Relaxed structures from a DFT study of Ge at the coincidence interface of Ru(0001) with O-terminated α-quartz SiO2(0001)

They can include metastable forms and reference structures, such as a clean host or a free molecule. Learned potentials proposed many of the starting structures, and made any amorphous part.

A periodic cell (GeO48Ru90Si20), relaxed in r2SCAN with the first 25 atoms held:
159
Lattice="9.4652 2.342 0 -6.7608 7.0261 0 0.3336 -0.0335 25.4261" pbc="T T T"
Si 2.09 1.326 21.896
Si 6.592 3.058 21.914
Si 3.557 6.033 21.892
Si -1.089 5.077 21.99
O 6.552 4.449 22.728
O 3.452 4.636 22.679
O 1.813 2.608 22.83
O -4.709 7.048 22.891
O 6.249 1.89 23.028
O -1.665 6.231 23.013
O 3.222 7.204 22.991
O -0.812 3.856 23.058
Ru -3.401 7.061 24.588
Ru -0.599 7.055 24.646
Ru 7.449 2.318 24.739
Ru -0.624 2.4 24.715
Ru 2.076 2.408 24.726
Ru 4.856 2.367 24.683
Ru -1.95 4.682 24.677
Ru 0.694 4.678 24.705
Ru 3.458 4.68 24.659
Ru 6.185 4.686 24.655
Ru 2.101 7.044 24.679
Ru -5.979 7.071 24.673
Ru 4.692 7.06 24.674
Ru 1.762 0.833 1.286
Ru -2.319 3.176 1.302
Ru 0.401 3.172 1.321
Ru 3.114 3.177 1.303
Ru 5.805 3.199 1.317
Ru 8.522 3.174 1.297
Ru -3.662 5.536 1.265
Ru -0.962 5.539 1.286
Ru 1.751 5.515 1.278
Ru 4.461 5.523 1.28
Ru -2.302 7.857 1.279
Ru 0.398 7.861 1.328
Ru 3.086 7.868 1.31
Ru -0.956 2.396 3.442
Ru 1.761 2.399 3.449
Ru 4.449 2.397 3.428
Ru 7.165 2.408 3.448
Ru -2.319 4.745 3.419
Ru 0.406 4.746 3.422
Ru 3.103 4.742 3.437
Ru 5.797 4.749 3.432
Ru -6.361 7.091 3.434
Ru -3.652 7.085 3.426
Ru -0.957 7.085 3.434
Ru 1.75 7.074 3.434
Ru 4.458 7.08 3.424
Ru 1.757 0.83 5.575
Ru -2.312 3.178 5.567
Ru 0.399 3.178 5.574
Ru 3.106 3.18 5.573
Ru 5.805 3.178 5.586
Ru 8.513 3.174 5.579
Ru -3.66 5.518 5.567
Ru -0.956 5.523 5.569
Ru 1.751 5.515 5.585
Ru 4.456 5.523 5.574
Ru -2.304 7.861 5.581
Ru 0.397 7.858 5.571
Ru 3.102 7.852 5.583
Ru -0.965 2.386 7.692
Ru 1.751 2.389 7.707
Ru 4.465 2.383 7.706
Ru 7.161 2.398 7.718
Ru -2.296 4.734 7.716
Ru 0.394 4.748 7.69
Ru 3.107 4.747 7.717
Ru 5.8 4.728 7.724
Ru -6.365 7.074 7.69
Ru -3.631 7.071 7.702
Ru -0.969 7.084 7.72
Ru 1.747 7.072 7.714
Ru 4.465 7.068 7.721
Ru 1.788 0.787 9.78
Ru -2.303 3.161 9.832
Ru 0.38 3.171 9.768
Ru 3.126 3.189 9.794
Ru 8.522 3.189 9.834
Ru 3.106 7.835 9.809
Ru 5.803 3.146 9.882
Ru -3.647 5.532 9.865
Ru -0.955 5.539 9.862
Ru 1.771 5.496 9.856
Ru 4.44 5.485 9.885
Ru -2.319 7.849 9.91
Ru 0.377 7.847 9.852
Ge 1.72 2.261 11.831
Ru 0.425 4.7 11.845
Ru -6.41 7.022 11.827
Ru 1.728 7.108 11.847
Ru -0.927 2.399 11.901
Ru 7.24 2.421 11.891
Ru 4.43 2.51 11.937
Ru -2.306 4.666 11.868
Ru 5.87 4.772 11.912
Ru 4.426 7.114 11.865
Ru -0.85 6.998 12.031
Ru 3.009 4.688 12.056
Ru -3.702 6.969 12.069
O -2.205 8.007 13.402
O 8.91 2.148 13.61
O -3.055 3.684 13.556
O 1.543 4.66 13.627
O -4.567 5.782 13.712
O 0.438 7.003 13.666
O 4.003 3.413 13.766
O -0.899 2.361 13.878
Si -0.341 1.059 14.638
Si 4.51 2.149 14.637
Si -3.746 4.699 14.623
Si 1.028 5.834 14.638
O 1.202 1.329 15.066
O 5.979 2.515 15.163
O -2.608 5.434 15.501
O 2.227 6.478 15.491
O 4.804 6.165 15.616
O -0.022 5.165 15.652
O 3.625 1.621 15.868
O 8.399 2.97 16.021
Si 2.104 1.383 16.397
Si 6.911 2.58 16.481
Si -1.387 5.027 16.485
Si 3.445 6.095 16.472
O -1.552 3.524 17.045
O 3.247 4.61 17.066
O -4.768 7.038 17.23
O 0.076 8.152 17.159
O 1.675 2.583 17.395
O 6.456 3.712 17.544
O -1.379 6.037 17.742
O 3.49 7.109 17.711
Si -2.24 2.634 18.21
Si 2.371 3.817 18.171
Si -0.737 7.392 18.325
Si -5.464 6.136 18.377
O 1.238 4.759 18.842
O 4.819 1.265 18.884
O 6.102 5.843 18.968
O 2.678 9.151 19.014
O -1.118 2.15 19.271
O 3.307 3.32 19.376
O -4.343 5.851 19.517
O 0.317 7.103 19.51
Si 4.296 2.248 20.047
Si -0.424 0.931 20.078
Si 1.146 5.836 20.054
Si -3.57 4.577 20.151
O 2.616 6.215 20.58
O 0.96 1.386 20.749
O 5.525 3.043 20.709
O -2.118 4.94 20.765
O 3.535 1.382 21.174
O 8.042 2.754 21.241
O 0.365 5.31 21.36
O 5.048 6.313 21.361

A periodic cell (GeO48Ru90Si20), relaxed in r2SCAN with the first 25 atoms held:
159
Lattice="9.4652 2.342 0 -6.7608 7.0261 0 0.3336 -0.0335 25.4261" pbc="T T T"
Si 2.09 1.326 21.896
Si 6.592 3.058 21.914
Si 3.557 6.033 21.892
Si -1.089 5.077 21.99
O 6.552 4.449 22.728
O 3.452 4.636 22.679
O 1.813 2.608 22.83
O -4.709 7.048 22.891
O 6.249 1.89 23.028
O -1.665 6.231 23.013
O 3.222 7.204 22.991
O -0.812 3.856 23.058
Ru -3.401 7.061 24.588
Ru -0.599 7.055 24.646
Ru 7.449 2.318 24.739
Ru -0.624 2.4 24.715
Ru 2.076 2.408 24.726
Ru 4.856 2.367 24.683
Ru -1.95 4.682 24.677
Ru 0.694 4.678 24.705
Ru 3.458 4.68 24.659
Ru 6.185 4.686 24.655
Ru 2.101 7.044 24.679
Ru -5.979 7.071 24.673
Ru 4.692 7.06 24.674
Ru 1.756 0.832 1.289
Ru -2.325 3.176 1.302
Ru 0.394 3.175 1.324
Ru 3.109 3.178 1.306
Ru 5.8 3.2 1.312
Ru 8.514 3.174 1.295
Ru -3.667 5.538 1.263
Ru -0.969 5.54 1.285
Ru 1.746 5.518 1.279
Ru 4.455 5.525 1.279
Ru -2.307 7.857 1.278
Ru 0.392 7.863 1.325
Ru 3.079 7.871 1.311
Ru -0.973 2.4 3.442
Ru 1.748 2.4 3.43
Ru 4.437 2.399 3.429
Ru -2.332 4.746 3.421
Ru 3.09 4.746 3.434
Ru 0.39 4.751 3.424
Ru 5.784 4.753 3.428
Ru -6.374 7.092 3.434
Ru -3.666 7.087 3.431
Ru -0.971 7.09 3.428
Ru 1.737 7.08 3.43
Ru 4.445 7.084 3.426
Ru 7.15 2.408 3.461
Ru 1.739 0.838 5.575
Ru -2.331 3.183 5.578
Ru 0.381 3.185 5.569
Ru 3.08 3.183 5.569
Ru 5.779 3.181 5.58
Ru 8.493 3.18 5.569
Ru -3.684 5.527 5.57
Ru -0.978 5.522 5.568
Ru 1.73 5.519 5.572
Ru 4.429 5.533 5.57
Ru -2.329 7.865 5.581
Ru 0.375 7.862 5.568
Ru 3.083 7.865 5.591
Ru -0.987 2.409 7.689
Ru 1.721 2.392 7.718
Ru 4.412 2.383 7.709
Ru 7.125 2.4 7.712
Ru -2.328 4.737 7.713
Ru 0.358 4.744 7.712
Ru 3.079 4.741 7.722
Ru 5.772 4.75 7.689
Ru -6.372 7.084 7.692
Ru -3.678 7.093 7.732
Ru -1.003 7.085 7.69
Ru 1.727 7.087 7.695
Ru 4.424 7.083 7.721
Ru -2.343 3.153 9.837
Ru 0.341 3.158 9.826
Ru 5.736 3.176 9.796
Ru 8.485 3.189 9.774
Ru 1.721 5.519 9.829
Ru 0.341 7.841 9.787
Ru 3.057 7.863 9.826
Ru 1.744 0.82 9.882
Ru 3.088 3.193 9.862
Ru -3.687 5.537 9.861
Ru 4.405 5.515 9.858
Ru -1.003 5.557 9.859
Ru -2.342 7.86 9.915
Ge 7.057 2.481 11.849
Ru 0.355 4.681 11.817
Ru -0.965 2.369 11.903
Ru 1.713 2.414 11.858
Ru -2.313 4.65 11.869
Ru 2.963 4.757 11.925
Ru 5.758 4.813 11.916
Ru -6.442 7.033 11.86
Ru 1.664 7.088 11.854
Ru 4.414 7.116 11.863
Ru 4.389 2.515 11.971
Ru -0.883 7.069 12.029
Ru -3.785 6.982 12.069
O -2.289 7.939 13.415
O -3.024 3.582 13.563
O 1.511 4.484 13.557
O -4.455 5.716 13.696
O 0.503 6.896 13.666
O 2.652 9.137 13.75
O 3.933 3.31 13.834
O -0.795 2.301 13.856
Si -3.65 4.643 14.626
Si 1.104 5.694 14.595
Si -0.165 1.071 14.685
Si 4.524 2.07 14.671
O 6.034 2.432 15.108
O 1.305 1.53 15.181
O -2.469 5.392 15.43
O 2.377 6.309 15.354
O 0.102 5.106 15.705
O 4.931 6.167 15.695
O 3.736 1.555 15.978
O 8.461 2.96 16
Si 6.963 2.57 16.43
Si 2.203 1.391 16.501
Si -1.3 5.014 16.485
Si 3.518 6.046 16.456
O -1.496 3.528 17.072
O 3.32 4.584 17.106
O -4.768 6.999 17.224
O 0.122 8.171 17.171
O 6.48 3.725 17.461
O 1.79 2.539 17.556
O -1.352 6.062 17.709
O 3.436 7.104 17.661
Si -2.222 2.614 18.191
Si 2.433 3.846 18.239
Si -0.733 7.422 18.313
Si -5.479 6.098 18.364
O 1.268 4.797 18.841
O 4.805 1.29 18.861
O 6.113 5.806 18.963
O 2.68 9.117 19.029
O -1.122 2.107 19.262
O 3.35 3.402 19.478
O -4.351 5.8 19.492
O 0.288 7.12 19.526
Si -0.419 0.907 20.084
Si 4.305 2.252 20.058
Si -3.565 4.545 20.142
Si 1.141 5.865 20.059
O 2.607 6.249 20.592
O 0.967 1.378 20.743
O 5.558 3.02 20.696
O -2.12 4.928 20.765
O 3.54 1.374 21.173
O 8.056 2.753 21.265
O 0.364 5.313 21.358
O 5.049 6.29 21.355

A periodic cell (GeO48Ru90Si20), relaxed in r2SCAN with the first 25 atoms held:
159
Lattice="9.4652 2.342 0 -6.7608 7.0261 0 0.3336 -0.0335 25.4261" pbc="T T T"
Si 2.09 1.326 21.896
Si 6.592 3.058 21.914
Si 3.557 6.033 21.892
Si -1.089 5.077 21.99
O 6.552 4.449 22.728
O 3.452 4.636 22.679
O 1.813 2.608 22.83
O -4.709 7.048 22.891
O 6.249 1.89 23.028
O -1.665 6.231 23.013
O 3.222 7.204 22.991
O -0.812 3.856 23.058
Ru -3.401 7.061 24.588
Ru -0.599 7.055 24.646
Ru 7.449 2.318 24.739
Ru -0.624 2.4 24.715
Ru 2.076 2.408 24.726
Ru 4.856 2.367 24.683
Ru -1.95 4.682 24.677
Ru 0.694 4.678 24.705
Ru 3.458 4.68 24.659
Ru 6.185 4.686 24.655
Ru 2.101 7.044 24.679
Ru -5.979 7.071 24.673
Ru 4.692 7.06 24.674
Ru 1.763 0.834 1.285
Ru -2.319 3.18 1.302
Ru 0.401 3.178 1.323
Ru 3.115 3.18 1.304
Ru 5.806 3.203 1.317
Ru 8.521 3.177 1.297
Ru -3.662 5.542 1.261
Ru -0.962 5.543 1.286
Ru 1.752 5.52 1.278
Ru 4.46 5.527 1.279
Ru -2.304 7.859 1.274
Ru 0.399 7.865 1.327
Ru 3.087 7.873 1.31
Ru -0.957 2.408 3.442
Ru 1.763 2.406 3.428
Ru 4.451 2.406 3.429
Ru 7.165 2.415 3.442
Ru 3.104 4.75 3.437
Ru -2.317 4.755 3.413
Ru 0.404 4.757 3.426
Ru 5.796 4.759 3.43
Ru -6.359 7.098 3.433
Ru -3.652 7.093 3.442
Ru -0.956 7.094 3.429
Ru 1.749 7.085 3.434
Ru 4.458 7.091 3.421
Ru 1.756 0.848 5.574
Ru -2.307 3.191 5.561
Ru 0.397 3.196 5.566
Ru 3.109 3.194 5.577
Ru 5.806 3.196 5.582
Ru 8.51 3.19 5.562
Ru -3.658 5.533 5.565
Ru -0.955 5.537 5.575
Ru 1.753 5.531 5.575
Ru 4.454 5.534 5.567
Ru -2.304 7.876 5.572
Ru 0.398 7.873 5.569
Ru 3.105 7.874 5.585
Ru 0.395 0.069 7.691
Ru -0.956 2.415 7.704
Ru 1.755 2.425 7.679
Ru 4.461 2.419 7.716
Ru 7.156 2.416 7.707
Ru 3.117 4.748 7.726
Ru -2.288 4.751 7.69
Ru 0.386 4.764 7.711
Ru 5.805 4.752 7.723
Ru -3.651 7.097 7.717
Ru -0.955 7.097 7.71
Ru 1.752 7.108 7.718
Ru 4.446 7.085 7.694
Ru 1.758 0.865 9.776
Ru -2.302 3.196 9.838
Ru 0.394 3.187 9.815
Ru 8.512 3.21 9.817
Ru -3.657 5.512 9.786
Ru 1.777 5.534 9.831
Ru -2.286 7.876 9.847
Ru 3.131 7.875 9.824
Ru 3.126 3.195 9.864
Ru 5.804 3.179 9.89
Ru 4.451 5.531 9.867
Ru -0.97 5.573 9.876
Ru 0.378 7.868 9.857
Ru 0.355 0.064 11.826
Ru 0.44 4.717 11.808
Ge -3.711 7.069 11.845
Ru 1.722 7.109 11.842
Ru -0.913 2.44 11.88
Ru 1.738 2.413 11.866
Ru 7.286 2.432 11.894
Ru -2.318 4.692 11.91
Ru 3.062 4.732 11.946
Ru 5.827 4.829 11.911
Ru 4.437 7.155 11.915
Ru 4.488 2.527 11.98
Ru -0.824 7.075 12.058
O -1.922 8.15 13.505
O 8.821 2.202 13.583
O -3.008 3.535 13.592
O 1.513 4.47 13.568
O 0.588 6.898 13.641
O -0.694 2.425 13.841
O 3.95 3.416 13.761
O 4.476 7.538 13.887
Si -0.287 1.074 14.623
Si 1.071 5.663 14.604
Si 4.583 2.248 14.695
Si -3.838 4.415 14.693
O 1.283 1.208 15.027
O 5.974 2.791 15.268
O -2.724 5.327 15.461
O 2.304 6.174 15.491
O -0.099 5.127 15.559
O 4.931 5.83 15.822
O 3.675 1.652 15.887
O 8.441 3.042 16.018
Si 2.154 1.346 16.38
Si -1.451 5.014 16.419
Si 6.964 2.65 16.525
Si 3.497 5.94 16.549
O -1.554 3.534 17.059
O 0.075 8.17 17.081
O -4.699 7.024 17.248
O 1.639 2.546 17.346
O 3.289 4.533 17.283
O -1.404 6.073 17.635
O 3.473 7.126 17.636
O 6.57 3.675 17.701
Si 2.313 3.706 18.25
Si -2.191 2.67 18.267
Si -5.472 6.128 18.349
Si -0.714 7.388 18.255
O 4.869 1.239 18.906
O 1.177 4.648 18.911
O 6.114 5.853 18.995
O 2.673 9.187 18.962
O -1.048 2.239 19.332
O 0.37 7.058 19.403
O 3.196 3.152 19.464
O -4.391 5.83 19.526
Si 1.147 5.806 20.045
Si -0.414 0.943 20.065
Si 4.302 2.175 20.085
Si -3.579 4.589 20.168
O 2.627 6.179 20.562
O 0.976 1.355 20.746
O 5.493 3.036 20.735
O -2.121 4.962 20.766
O 3.565 1.302 21.224
O 8.029 2.755 21.207
O 0.359 5.371 21.38
O 5.054 6.321 21.386

A periodic cell (GeO48Ru90Si20), relaxed in r2SCAN with the first 25 atoms held:
159
Lattice="9.4652 2.342 0 -6.7608 7.0261 0 0.3336 -0.0335 25.4261" pbc="T T T"
Si 2.09 1.326 21.896
Si 6.592 3.058 21.914
Si 3.557 6.033 21.892
Si -1.089 5.077 21.99
O 6.552 4.449 22.728
O 3.452 4.636 22.679
O 1.813 2.608 22.83
O -4.709 7.048 22.891
O 6.249 1.89 23.028
O -1.665 6.231 23.013
O 3.222 7.204 22.991
O -0.812 3.856 23.058
Ru -3.401 7.061 24.588
Ru -0.599 7.055 24.646
Ru 7.449 2.318 24.739
Ru -0.624 2.4 24.715
Ru 2.076 2.408 24.726
Ru 4.856 2.367 24.683
Ru -1.95 4.682 24.677
Ru 0.694 4.678 24.705
Ru 3.458 4.68 24.659
Ru 6.185 4.686 24.655
Ru 2.101 7.044 24.679
Ru -5.979 7.071 24.673
Ru 4.692 7.06 24.674
Ru 1.765 0.84 1.289
Ru -2.317 3.186 1.303
Ru 0.403 3.183 1.325
Ru 3.118 3.185 1.304
Ru 5.807 3.208 1.312
Ru 8.524 3.181 1.297
Ru -3.661 5.545 1.263
Ru -0.959 5.548 1.286
Ru 1.753 5.526 1.28
Ru 4.463 5.531 1.28
Ru -2.3 7.866 1.276
Ru 0.4 7.87 1.328
Ru 3.088 7.879 1.31
Ru 0.407 0.086 3.441
Ru -0.951 2.419 3.444
Ru 1.767 2.417 3.431
Ru 4.457 2.417 3.447
Ru 7.169 2.426 3.444
Ru -2.315 4.767 3.42
Ru 0.409 4.769 3.426
Ru 3.11 4.762 3.435
Ru 5.799 4.77 3.431
Ru -3.648 7.106 3.427
Ru -0.953 7.107 3.43
Ru 1.753 7.097 3.436
Ru 4.464 7.102 3.427
Ru 1.771 0.868 5.591
Ru -2.297 3.218 5.562
Ru 0.409 3.212 5.571
Ru 3.114 3.21 5.574
Ru 5.811 3.21 5.58
Ru 8.528 3.209 5.562
Ru -3.655 5.56 5.571
Ru -0.944 5.556 5.569
Ru 1.76 5.551 5.572
Ru 4.463 5.559 5.581
Ru -2.299 7.893 5.579
Ru 0.4 7.891 5.58
Ru 3.114 7.894 5.585
Ru 0.43 0.106 7.716
Ru -0.941 2.44 7.699
Ru 1.763 2.432 7.706
Ru 4.465 2.429 7.739
Ru 7.175 2.431 7.683
Ru -2.286 4.788 7.707
Ru 0.396 4.783 7.71
Ru 3.123 4.782 7.706
Ru 5.816 4.788 7.684
Ru -3.638 7.129 7.739
Ru -0.956 7.128 7.716
Ru 1.748 7.128 7.71
Ru 4.472 7.113 7.724
Ru -2.289 3.213 9.809
Ru 0.405 3.198 9.828
Ru 5.848 3.224 9.783
Ru 8.525 3.217 9.808
Ru 4.457 5.533 9.85
Ru 1.769 5.565 9.81
Ru 0.368 7.905 9.848
Ru 3.106 7.889 9.807
Ru 1.808 0.869 9.89
Ru 3.115 3.23 9.852
Ru -3.647 5.583 9.867
Ru -0.957 5.6 9.879
Ru -2.322 7.917 9.955
Ru 0.358 0.052 11.817
Ru 0.462 4.751 11.81
Ru 1.688 7.118 11.833
Ru 4.431 7.132 11.844
Ru -0.909 2.421 11.853
Ru 1.749 2.452 11.903
Ru 7.266 2.459 11.895
Ge 4.63 2.657 11.923
Ru -2.315 4.678 11.868
Ru 3.018 4.845 11.917
Ru 5.86 4.859 11.896
Ru -3.732 6.935 12.122
Ru -0.874 7.064 12.069
O 3.562 2.567 13.505
O 8.803 2.189 13.553
O -3.048 3.657 13.584
O 1.626 4.563 13.601
O 0.521 6.923 13.633
O -4.658 5.694 13.721
O -2.21 7.3 13.65
O -0.789 2.437 13.806
Si -0.441 1.081 14.6
Si 4.334 1.612 14.592
Si -3.859 4.594 14.639
Si 0.983 5.693 14.607
O 1.07 1.246 15.14
O 5.672 2.403 15.067
O -0.208 5.032 15.46
O 4.628 5.996 15.514
O 2.057 6.332 15.619
O -2.815 5.285 15.651
O 3.507 1.302 15.932
O 8.122 3.019 15.87
Si 6.664 2.552 16.349
Si 1.981 1.187 16.459
Si -1.467 4.906 16.456
Si 3.347 5.91 16.484
O -1.57 3.406 17.043
O 3.151 4.4 17.008
O -0.056 8.133 17.053
O -4.988 6.813 17.197
O 1.638 2.369 17.509
O 6.271 3.677 17.452
O -1.332 5.93 17.693
O 3.473 6.853 17.779
Si 2.345 3.65 18.194
Si 7.177 4.828 18.168
Si -0.729 7.307 18.262
Si 3.943 8.256 18.416
O 4.841 1.118 18.939
O 1.242 4.606 18.898
O 6.136 5.698 19.031
O -1.142 1.901 19.146
O 2.673 8.916 19.151
O 3.361 3.227 19.356
O 0.412 7.026 19.363
O -4.298 5.729 19.458
Si 1.17 5.772 20.026
Si -0.412 0.807 20.086
Si 4.333 2.163 20.052
Si -3.538 4.486 20.156
O 2.634 6.163 20.565
O 0.968 1.348 20.724
O 5.559 2.99 20.685
O -2.097 4.891 20.759
O 3.55 1.357 21.204
O 8.062 2.743 21.296
O 0.354 5.36 21.355
O 5.057 6.303 21.386

A periodic cell (GeO48Ru90Si20), relaxed in r2SCAN with the first 25 atoms held:
159
Lattice="9.4652 2.342 0 -6.7608 7.0261 0 0.3336 -0.0335 25.4261" pbc="T T T"
Si 2.09 1.326 21.896
Si 6.592 3.058 21.914
Si 3.557 6.033 21.892
Si -1.089 5.077 21.99
O 6.552 4.449 22.728
O 3.452 4.636 22.679
O 1.813 2.608 22.83
O -4.709 7.048 22.891
O 6.249 1.89 23.028
O -1.665 6.231 23.013
O 3.222 7.204 22.991
O -0.812 3.856 23.058
Ru -3.401 7.061 24.588
Ru -0.599 7.055 24.646
Ru 7.449 2.318 24.739
Ru -0.624 2.4 24.715
Ru 2.076 2.408 24.726
Ru 4.856 2.367 24.683
Ru -1.95 4.682 24.677
Ru 0.694 4.678 24.705
Ru 3.458 4.68 24.659
Ru 6.185 4.686 24.655
Ru 2.101 7.044 24.679
Ru -5.979 7.071 24.673
Ru 4.692 7.06 24.674
Ru 1.766 0.829 1.288
Ru -2.319 3.175 1.299
Ru 0.404 3.172 1.324
Ru 3.118 3.176 1.305
Ru 5.808 3.201 1.312
Ru 8.523 3.174 1.297
Ru -3.66 5.534 1.265
Ru -0.96 5.538 1.287
Ru 1.753 5.516 1.28
Ru 4.464 5.521 1.277
Ru -2.3 7.854 1.277
Ru 0.401 7.86 1.329
Ru 3.089 7.869 1.31
Ru -0.951 2.393 3.443
Ru 1.767 2.395 3.433
Ru 4.457 2.396 3.427
Ru 7.172 2.407 3.441
Ru -2.313 4.743 3.415
Ru 0.412 4.745 3.424
Ru 3.112 4.738 3.433
Ru -6.354 7.088 3.437
Ru -3.647 7.08 3.431
Ru -0.95 7.081 3.433
Ru 1.757 7.074 3.432
Ru 4.467 7.078 3.424
Ru 5.802 4.746 3.451
Ru 1.768 0.828 5.58
Ru -2.295 3.176 5.567
Ru 0.415 3.175 5.568
Ru 3.118 3.173 5.584
Ru 5.815 3.172 5.579
Ru 8.526 3.17 5.58
Ru -3.651 5.518 5.581
Ru -0.942 5.519 5.568
Ru 1.758 5.515 5.573
Ru 4.464 5.52 5.572
Ru -2.296 7.853 5.565
Ru 0.408 7.852 5.566
Ru 3.114 7.859 5.581
Ru -0.933 2.384 7.69
Ru 1.767 2.381 7.71
Ru 4.466 2.375 7.701
Ru 7.182 2.383 7.694
Ru -2.288 4.739 7.69
Ru 0.401 4.73 7.715
Ru 3.118 4.726 7.699
Ru 5.819 4.723 7.716
Ru -6.336 7.08 7.718
Ru -3.635 7.066 7.727
Ru -0.945 7.073 7.722
Ru 1.761 7.075 7.715
Ru 4.481 7.07 7.707
Ru 0.407 3.139 9.825
Ru 5.822 3.133 9.821
Ru -2.276 3.16 9.782
Ru 3.138 3.176 9.845
Ru 8.523 3.175 9.836
Ru 1.783 5.506 9.824
Ru 4.454 5.498 9.815
Ru 3.132 7.827 9.816
Ru 1.812 0.806 9.878
Ru -3.635 5.501 9.88
Ru -0.951 5.521 9.868
Ru -2.288 7.831 9.875
Ru 0.394 7.841 9.855
Ru 0.485 4.684 11.814
Ru -6.379 7.004 11.82
Ru -0.916 2.373 11.897
Ru 1.746 2.41 11.868
Ru 4.438 2.432 11.927
Ru 7.269 2.392 11.908
Ru -2.288 4.629 11.9
Ru 3.061 4.703 11.908
Ge 5.791 4.689 11.903
Ru 1.726 7.064 11.854
Ru 4.468 7.1 11.91
Ru -0.837 7.011 12.012
Ru -3.685 6.974 12.056
O -2.206 7.861 13.431
O 0.508 6.928 13.631
O 2.175 9.124 13.601
O 3.69 3.157 13.735
O 1.26 4.43 13.665
O -4.543 5.844 13.696
O -2.403 4.393 13.823
O -0.866 2.299 13.852
Si -0.332 1 14.641
Si 4.437 2.036 14.623
Si 0.904 5.688 14.637
Si -3.647 4.896 14.703
O 1.192 1.253 15.132
O 5.899 2.527 15.093
O 4.817 6.099 15.31
O 2.187 6.176 15.475
O -0.29 5.332 15.641
O 3.634 1.553 15.919
O 8.337 2.92 15.982
O -2.934 5.601 15.982
Si 3.549 6.108 16.326
Si 2.094 1.523 16.44
Si 6.837 2.551 16.42
Si -1.525 5.101 16.635
O -1.611 3.543 17.068
O -0.009 8.121 17.103
O 1.73 2.926 17.154
O 3.527 4.787 17.25
O 3.636 7.377 17.306
O 6.42 3.685 17.491
O -4.811 7.423 17.557
O -1.327 5.994 17.959
Si 2.457 3.972 18.148
Si -2.239 2.563 18.194
Si -5.432 6.18 18.354
Si -0.731 7.427 18.371
O 1.297 4.904 18.791
O 4.826 1.316 18.89
O 6.128 5.7 19.056
O 2.673 8.965 19.112
O -1.062 2.017 19.163
O 3.23 3.293 19.384
O -4.31 5.734 19.43
O 0.353 7.221 19.552
Si -0.411 0.842 20.068
Si 4.273 2.272 20.055
Si 1.151 5.913 20.052
Si -3.554 4.51 20.155
O 2.63 6.239 20.584
O 0.961 1.34 20.743
O 5.498 3.068 20.728
O -2.118 4.912 20.775
O 3.536 1.383 21.18
O 8.033 2.751 21.244
O 0.353 5.335 21.33
O 5.052 6.318 21.389
